HISS predicts that one excess H₂O, molecular or hydrolysed into two hydroxyls, in a-InZnO (In:Zn = 2:1) (at a site beside a void where it rests at charge 0 as two hydroxyls, with O bonded to In at 2.26 Å, In at 2.27 Å, In at 2.31 Å, and O bonded to Zn at 1.99 Å, In at 2.18 Å, Zn at 2.25 Å) (remark: a learned potential made the glass; not checked against measurements, and a related check on crystals missed; one site in one model) has an energy change on splitting the molecule into two hydroxyl groups of -0.94 eV.
hybrid DFT (HSE06) predicts that Mg on Hf's site next to W on Hf's site in HfZrO4 (Pc) (polar orthorhombic phase, Hf and Zr in alternate (001) planes, charge -1, spin 1/2, about C1 symmetry, nucleus: Zr with 7 O at 2.02 to 2.26 Å, 3.44 Å from the atom with the most spin) (remark: hardly checked against measurements for such a metal; the isotropic part lacks core polarization) has a b(⁹¹Zr) (axial hf coupling, A∥ = a + 2b) of 0.55 MHz.
r2SCAN+rVV10 predicts that perovskite SrZrO3 with 1 Bi for Sr and 1 K for Sr in 8 formula units (lowest arrangement found, stress-free, space group P1) (remark: not checked against measurements; functionals give different space groups) has a Bi-site ECoN of 5.7, a max. Bi displacement from ideal site of 0.47 Å, an average distance from K to its bonded neighbors of 2.856 Å, a shortest bond distance involving potassium of 2.626 Å, a K-site ECoN of 9 and a max. K displacement from ideal site of 0.08 Å.
rev-vdW-DF2//r2SCAN+rVV10 gives InMe3 adsorbed on bare anatase TiO2(001) (molecular adsorption, coverage 0.78 nm⁻²) (remark: not checked against measurements; partly dissociated, with a bond stretched by over 18%; the real surface's reconstruction is left out; the surface is metastable, as it has a lower form; at best metastable, as a reacted form is lower in r2SCAN+rVV10; a bond of the surface opens) a binding energy to the surface (negative if bound) of -1.55 eV.
RPBE//r2SCAN+rVV10 gives the etch step *TaOF + *F → TaOF2(g) (the Ta is an adatom, and takes F from the terrace) on Ta(110) with 0.8 F per nm² on its terrace (1.23 nm² cell) (remark: not checked against measurements; the open-shell product is less sure) a desorption energy of the gaseous product from its lowest adsorbed form found of 3.24 eV.
optB88-vdW//rev-vdW-DF2 predicts that CH3OH* → CH3O* + H* on Mo(110) precovered with 5.3 Cl/nm² (A = 1.12 nm²) (remark: the same calculation in rev-vdW-DF2 missed its lab check on clean surfaces' barriers; the layer rearranges into a higher form than its reference, and a lower one may exist) has a forward barrier E_a,fwd, referenced to the adsorbed reactant of 0.55 eV, a reverse activation energy relative to the separately adsorbed products of 1.70 eV and a ΔΔE_TS (covered − clean, each vs. gas phase) of 0.39 eV.
DFT (r2SCAN) gives the O-Y pair (OF–YCa) in calcium fluoride (Fm-3m) (defect charge of 0) a ⟨q_Bader⟩ over 3 F atoms at 2.3 Å from the defect centre of -0.84 e, a ⟨q_Bader⟩ over 3 Ca atoms at 2.9 Å from the defect centre of 1.67 e, a ⟨q_Bader⟩ over 3 F atoms at 2.9 Å from the defect centre of -0.84 e, a Bader charge of one F atom 3.5 Å from the defect center of -0.85 e, a ⟨q_Bader⟩ over 3 F atoms at 3.6 Å from the defect centre of -0.84 e and a Bader charge of one F atom 4.0 Å from the defect center of -0.85 e.
r2SCAN on HSE06 geometries gives the Ge-Mg pair (GeAl–MgAl) in corundum (aluminum oxide) (charge state +1, total spin 1/2, approximate point group C1) (remark: HSE06, which gave the structure, may spread the hole too far) a N↑ − N↓ summed over all Al atoms of -0.01 electrons, a N↑ − N↓ summed over all Ge atoms of 0.00 electrons, a N↑ − N↓ summed over all Mg atoms of 0.00 electrons and a N↑ − N↓ summed over all O atoms of 1.01 electrons.
hybrid DFT (HSE06) predicts that In on Ga's site next to a vacancy of O in β-Ga2O3 (C2/m) (charge +1, spin 1/2, on the Ga site with 4 O at a mean 1.84 Å and the O site with 3 Ga at a mean 1.91 Å, about Cs symmetry, nucleus: Ga with 6 O at 1.92 to 2.08 Å, 3.53 Å from the atom with the most spin, mean of 2 alike) (remark: this charge is never the stable one; the isotropic part lacks core polarization) has a gallium-69 hyperfine parameter along the principal axis of weakest coupling of 22.8 MHz, an intermediate-magnitude principal value of the ⁶⁹Ga hyperfine tensor of 23.2 MHz and a gallium-69 hyperfine parameter along the principal axis of strongest coupling of 26.2 MHz.
PBEsol ΔSCF on r2SCAN+rVV10 geometries gives a surface Hf atom (bonded to 7 O and F; 5.5 Å below the adsorbate-free surface's top heavy atom) beside intact adsorbed AlMe3 on surface-fluorinated (-111)-oriented monoclinic HfO2 (fluorine areal density 18.3 nm⁻²) (surface concentration Γ = 0.76 nm⁻²) (remark: its lab check passed, but had no case like this; the surface is metastable, as it has a lower form; partly dissociated, with a bond stretched by over 18%; at best metastable, as a reacted form is lower; a bond of the surface opens; less sure for a transition metal in a compound) a hafnium 4f7/2 core-electron binding energy shift (ΔCEBE) from the same level in the substrate of 0.02 eV.
r2SCAN+rVV10 predicts that the etch step (*Si)(*SiH)2Si(OCH3) + HF(g) → (*Si)(*SiH)SiF(OCH3) + *SiH2 (HF breaking the Si-Si chain bond) on Si(110) surface with each topmost Si atom bonded to one H atom (in-plane cell area of 1.25 nm²) (remark: this method missed its lab check on barriers) has an energy barrier from the adsorbed reactants to the transition state of 1.80 eV, an energy of the transition state with respect to the infinitely separated reactants of 1.42 eV and an E_a (reverse) of 1.71 eV.
RPBE gives diffusion of Bi through the fcc Ir lattice (remark: the same calculation in r2SCAN missed its lab check) an Arrhenius activation energy for diffusion, including any point-defect formation term of 3.26 eV.
HSE06 ΔSCF gives a Si atom (bonded to 4 O at 1.60 to 1.64 Å; 3.1 Å from the defect's centre; 4.9 Å into the amorphous SiO2 from the interface) at an O vacancy (charge +2; 3.1 Å into the amorphous SiO2 from the interface) in a stack of amorphous Al2O3 on amorphous SiO2 (remark: atoms' shifts narrowly missed their lab check; one small model of the interface; atoms move off their sites; the frozen core made Si's shifts 12% too large in test molecules; not converged with the cell's size) a Si 2p chemical shift from the average binding energy in the bulk-like region of the amorphous SiO2 in the absence of the defect of 1.02 eV.
RPBE//r2SCAN+rVV10 gives the removal of one surface atom as YCl3(g) on surface-hydroxylated bixbyite Y2O3(111) (3.1 × 10¹⁴ bridging OH/cm²) after HCl uptake of 2.1 × 10¹⁴ cm⁻² (cell area 1.94 nm²) (remark: not checked against measurements; a rebuilt layer, which a real surface needn't reach; an upper bound) a ΔE_rem (minimum over sites found, any ligands supplied by the surface) of 5.58 eV.
TASK predicts that an O vacancy with added N near the interface of SiO2 on the polar faces of 4H-SiC (0.9 Å into the amorphous SiO2 from interface 1, the Si face, (0001), of 4H-SiC against SiO2) (remark: one site in one model; the same calculation in HSE06 missed its lab check) has an ε(0/-1) − E_VBM, 4H-SiC of 0.61 eV.
DFT (r2SCAN) predicts that an O atom (bonded to 4 In; 2.29 Å from the defect) at an O vacancy holding two H (charge +2; as one H on metal and a hydroxyl; the missing O was bonded to 3 In and 1 Ga; nearest metals In at 2.1 Å, Ga at 2.2 Å, In at 2.2 Å, In at 2.5 Å and In at 3.4 Å) in amorphous In-Ga oxide (In:Ga = 3:1) (remark: such values missed their lab check; a learned potential made the glass; the sign means little, as η is near 1) has a ¹⁷O C_Q of -1.90 MHz and a quadrupolar asymmetry parameter η_Q of 0.99.
r2SCAN on r2SCAN+rVV10 geometries gives a surface Ga atom (bonded to 3 N, and to C of the adsorbate; 0.1 Å above the adsorbate-free surface's top heavy atom) beside intact adsorbed Pt(MeCp)Me3 on clean (10-10) surface of GaN (surface concentration Γ = 1.01 nm⁻²) (remark: partly dissociated, with a bond stretched by over 18%; at best metastable, as a reacted form is lower) an atoms-in-molecules (AIM) charge on Ga in the ground state of 1.54 e and a final-state partial charge on Ga from Bader analysis, including the charge of the core hole of 1.81 e.
r2SCAN on HSE06 geometries predicts that the Sc-O pair (Sc_Si–O_i) in 4H-silicon carbide (P6_3mc) (4H polytype, charge +1, spin 1, on the quasi-cubic site of Si, about C1 symmetry, nucleus: Si with 4 C at 1.85 to 1.88 Å, 3.76 Å from the atom with the most spin) (remark: the ground state is unsure; the isotropic part lacks core polarization) has a ²⁹Si Fermi contact term of 10.2 MHz and a ²⁹Si anisotropic hyperfine parameter b (with A∥ = a + 2b) of -0.59 MHz.
r2SCAN-D4//ωB97X-D3(BJ) gives the gas-phase abstraction RuCl2(CO)3 + SiCl3 → RuCl(CO)3 + SiCl4 (remark: the same calculation in ωB97M-V missed its lab check on transition metals' reaction enthalpies) an enthalpy of reaction at 298 K of -129.8 kJ mol⁻¹.
transition-state theory on HSE06-D3(BJ)//r2SCAN+rVV10 with a ωB97M-V cluster correction gives the reaction O-H* + O-Mg(EtCp)* → (O)2Mg* + EtCpH (later ligand exchange; following O-H* + Mg(EtCp)2 → O-Mg(EtCp)* + EtCpH; the grafted Mg is bonded to one O and one OH of the surface) on amorphous SiO2 with 4.1 OH per nm² (1.45 nm² cell) (remark: r2SCAN+rVV10 missed its lab check on barriers; one patch of a glass that a learned potential made; the products lie above the transition state; this method's largest rise lies between other states) a base-10 logarithm of the first-order rate constant in s⁻¹ from the initial state at 100 °C of 3.9, a base-10 logarithm of the first-order rate constant in s⁻¹ from the initial state at 200 °C of 5.7, a base-10 logarithm of the first-order rate constant in s⁻¹ from the initial state at 300 °C of 7.0 and a base-10 logarithm of the first-order rate constant in s⁻¹ from the initial state at 400 °C of 7.8.
DFT (PBEsol) predicts that polar orthorhombic (Pca21) HfO2 with Ca on 6.25% of the cation sites and W on 6.25% of the cation sites (stress-free, one quasi-random Hf28Ca2W2O64 cell) (remark: not checked against measurements) has a unit-cell parameter a of 5.232 Å, a b lattice parameter of 5.027 Å and a c-axis lattice parameter of 5.055 Å.
r2SCAN with a full core hole gives the mean spectrum of 8 random O atoms in amorphous oxide with a metal composition of In:Ga:Zn = 5:1:3 (defect-free quenched configuration #6, spectral broadening 1 eV, measured ZnO peak used as the energy calibration standard) (remark: such values missed their lab check; a learned potential made the glass) an onset energy of the oxygen K-edge NEXAFS spectrum at the 0.25 Mb level of 531.69 eV, an O K-edge XAS centroid (528–548 eV) of 538.51 eV, an O K-edge XANES peak energy (peak 1 of 2) of 534.1 eV and an O K-edge XAS peak position (peak 2 of 2) of 537.6 eV.
HSE06 (partly with r2SCAN force constants) + T-matrix and Boltzmann transport predicts that Ni in an interstitial position (Ni_i) in rutile tin dioxide (P4_2/mnm) (orientation-averaged, defect charge +2, spin moment 2 μ_B, concentration 1·10²⁰ cm⁻³, neglecting scattering by free electrons and holes) (remark: the same calculation in r2SCAN missed its lab check on dopants that give free carriers; the defect's scattering is probably a little low; leaves out scattering by the defect's spin or reorientation) has a lattice thermal conductivity reduction at 300 K of 30 % and an increase in inverse thermal conductivity at 300 K of 9.2 m K/kW.
DFT (r2SCAN) predicts that the O-Si pair (OP–SiIn) in indium phosphide (charge 0, Cs symmetry, local vibrational mode: the 6th highest of 8, in a phonon gap) has a kinetic energy distribution (KED) fraction for one phosphorus atom 2.40 Å from the defect's silicon of 0.34, a kinetic energy distribution (KED) fraction for the O atom in the defect of 0.23, a kinetic energy fraction of the mode localized on the larger contributor of the 2 P neighbors at 2.30 Å from the defect Si of 0.11, a lesser of the fractional contributions to the mode kinetic energy from the 2 P neighbours 2.30 Å away from the Si of the defect of 0.09, a kinetic energy distribution (KED) fraction for the Si atom in the defect of 0.09 and a tilt of the defect O atom's oscillation direction away from ⟨100⟩ of 23 deg.
LC-ωPBE-D3(BJ)/SMD//B3LYP-D4 predicts that the wet acid-etch step hydrolysing the Ti-O bond of Ti(OH)3-OSi(OH)3, a cluster model of Ti silicate, with H3O⁺ in water (hydrolysis in 1 M etchant with 3 extra explicit solvent waters) (remark: this method missed its lab check; includes the metal's uptake of water; the metal may hold too few waters; forms with a further bridge, which can be much lower, were left out) has a Gibbs free energy of the reactant complex relative to the separated reactants at 25 °C of -2.7 kJ mol⁻¹, a G(TS) − ΣG(isolated reactants) for Ti–O bond cleavage at 25 °C of 26.3 kJ mol⁻¹ and a ΔG_PC relative to isolated reactants (T = 25 °C) of 18.9 kJ mol⁻¹.
RPBE//rev-vdW-DF2 gives CH3CH2I adsorbate on Ru(0001) with a preadsorbed Me-amd density of 3.1 nm⁻² (1.59 nm² cell, Me-amd: N,N'-dimethylacetamidinate) (remark: the same calculation in rev-vdW-DF2 missed its lab check on clean surfaces) a ΔE_ads (negative for stable adsorption) of 1.46 eV.
hybrid DFT (HSE06) gives a substitutional Re impurity at the Al site (ReAl) in ordered AlSb0.125As0.875 (F-43m) (ordered alloy, 16e site, 3As+1Sb neighbours, mean bond 2.49 Å, μ_i set to the pure elemental phases) (remark: a hybrid suits this metal reservoir poorly; not checked against measurements) a defect formation energy E^f for a mid-gap Fermi level of 3.86 eV, a most stable charge state with the Fermi level at midgap of 0.00 e, a defect formation energy of the +2 charge state for E_F at the valence band edge of 3.09 eV, a defect formation energy of the +1 charge state for E_F at the valence band edge of 3.21 eV and a defect formation energy of the 0 charge state for E_F at the valence band edge of 3.86 eV.
rev-vdW-DF2 predicts that gaseous Ni(C6H14PSe2)2 (C6H14PSe2 has SMILES CC(C)P(=[Se])([Se-])C(C)C) (from the crystalline phase in P21/c with Z_prim = 2) has a lowest harmonic wavenumber of 5 cm^-1.
RPBE//rev-vdW-DF2 gives SiH4(a) → SiH3(a) + H(a) on Si-terminated NiSi2(111) predosed to a coverage of 13.0 Ni atoms/nm² (A = 1.15 nm²) (remark: it binds differently on the clean surface) a ΔΔE_TS (covered − clean, each vs. gas phase) of -1.90 eV.
r2SCAN+rVV10 gives H-covered Au(100) at a coverage of 17.8 H atoms/nm², starting from the clean surface (cell area 1.34 nm²) (remark: a rebuilt layer, which a real surface needn't reach; from a provisional projection) a pre-modification mean ICOHP of the Au-Au back bonds that survive, at surface Au that becomes bonded to 1 added H of -0.68 eV and a mean ICOHP of the intact Au–Au back bonds after modification, for surface Au bonded to 1 added H of -0.68 eV.
LC-ωPBE-D3(BJ)/SMD//B3LYP-D4 gives the H2O2 + Cd(OH)(TeH)(H2O)2 reaction yielding H2O + Cd(OH)(OTeH)(H2O)2 in water (un-ionized molecules at 1 M in pure water, without explicit solvation) (remark: checked against only a few measurements) a reaction free energy at 25 °C of -151.5 kJ mol⁻¹.
r2SCAN ΔSCF predicts that an added F atom (bonded to 1 Zr at 2.16 Å and 3 Ti at 2.20 to 2.24 Å; 1.1 Å outside the electrode's outer plane that the polarization points towards) at interstitial F (1.1 Å outside the electrode's outer plane that the polarization points towards) in a stack of orthorhombic Hf0.5Zr0.5O2 between TiN(111) electrodes (remark: atoms' shifts narrowly missed their lab check; one small model of the interface; the stack's own moments are left out; the oxide's binding energies are probably too high) has a Fermi-level-referenced F 1s binding energy (calibrated with one measured line) of 687.07 eV.